Simulation summary

1. PdCo3 [#166]: DFT (PBEsol) density of states within about 0.2 eV of the Fermi level 1.123 states/eV per atom, mean Fermi velocity 2.982 10⁵ m/s, spin polarisation near the Fermi level -70.83 %, largest spin moment on one atom 1.734 μB
2. WTaC [#156]: DFT (PBEsol) density of states within about 0.2 eV of the Fermi level 0.326 states/eV per atom, mean Fermi velocity 6.764 10⁵ m/s, Drude plasma energy (mean over directions) 5.754 eV, Drude plasma energy (in the basal plane) 5.533 eV, Drude plasma energy (along c) 6.173 eV, resistivity times mean free path, ρλ (mean over directions) 10.99 10⁻¹⁶ Ω m²